fluorite-type PbO₂, (111) surface by PBE → WF 6.95 eV
beta-ZrNiH in No. 63, (130) surface, spin-restricted by r2SCAN → WF 3.97 eV
Y2Co in I4/mcm, (100) surface by r2SCAN → WF 2.61 eV
tetragonal LaIr₂Ga₂ in No. 129, (101) surface by PBE → WF 3.34 eV
Ba2Pt2Cd in Immm, (011) surface by PBE → WF 2.89 eV
cubic Ca₃Ir in No. 221, (310) surface by PBE → WF 2.86 eV
LaZrBi in I4/mmm, (001) surface by r2SCAN+rVV10 → WF 2.46 eV
Ce2AsN2 in I4/mmm, (103) surface by r2SCAN → WF 3.02 eV
tetragonal BaCo₂Si₂ in No. 139, (001) surface, spin-restricted by PBE → WF 1.58 eV
tetragonal YPd₂Si₂ in No. 139, (103) surface by r2SCAN → WF 4.12 eV
tetragonal Zr₅Te₄ in No. 87, (110) surface by r2SCAN+rVV10 → WF 3.62 eV
tetragonal BaAl₂Si₂ in No. 139, (103) surface by r2SCAN → WF 3.75 eV
AcIrGe in P4/nmm, (001) surface by r2SCAN+rVV10 → WF 2.67 eV
tetragonal CsRh₂Se₂ in No. 139, (101) surface by PBE → WF 3.58 eV
B1 HfN, (100) surface by PBE → WF 2.28 eV [expt.: HfN (Fm-3m): work function = 3.7 eV]
hexagonal Ac₂Th₅Si₁₂ in No. 191, (0001) surface by r2SCAN+rVV10 → WF 3.26 eV
cubic BaPt₂ in No. 227, (111) surface by r2SCAN → WF 2.42 eV
tetragonal LiNi₂P₂ in No. 139, (103) surface, spin-restricted by PBE → WF 4.46 eV
orthorhombic NaTh₄Co₄ in No. 59, (001) surface, spin-restricted by r2SCAN+rVV10 → WF 2.98 eV
fcc ScH₂, (331) surface by r2SCAN+rVV10 → WF 2.47 eV
tetragonal Nb₃Rh₂In₂ in No. 139, (001) surface by r2SCAN+rVV10 → WF 4.44 eV
Pa2SbTe in Fm-3m, (110) surface by r2SCAN+rVV10 → WF 3.22 eV
monoclinic Ca₃La₈N₉H₂ in No. 12, (401) surface by r2SCAN+rVV10 → WF 2.25 eV
CrB-type CaSi, (010) surface by r2SCAN → WF 1.90 eV
La3Al in Pm-3m, (211) surface by r2SCAN+rVV10 → WF 2.94 eV
monoclinic NbMoAs₂S₄ in No. 10, (001) surface by r2SCAN → WF 6.23 eV
tetragonal Ba₂PdO₂Cl₂ in No. 139, (001) surface by r2SCAN+rVV10 → WF 5.75 eV
monoclinic AcPt₂Si₂ in No. 12, (101) surface by r2SCAN → WF 3.86 eV
cubic LuYPt₂ in No. 225, (110) surface by r2SCAN → WF 3.33 eV
tetragonal ZrH₂, (112) surface by r2SCAN+rVV10 → WF 3.14 eV
cubic ScO in No. 225, (100) surface by PBE → WF 2.08 eV
cubic TiNiBi in No. 216, (110) surface by r2SCAN+rVV10 → WF 4.21 eV